Simulation summary

Co (0001), bare, MoO2Cl2 adsorbed on a full inhibitor layer of (dimethylamino)trimethylsilane (bound by SiMe3(NMe2) → SiC5H14N* + ½ H2; 2.0 per nm²), less one molecule per cell,, 1.47 nm² cell by r2SCAN+rVV10 → shortest adsorbate–surface O–Co distance (O of the adsorbate, Co of the surface) 1.99 Å, shortest adsorbate–surface Mo–Co distance (Mo of the adsorbate, Co of the surface) 2.38 Å, h(Mo) of the precursor above the uppermost heavy atom of the unperturbed layer -3.1 Å, net Bader charge on the adsorbed molecule -1.45 e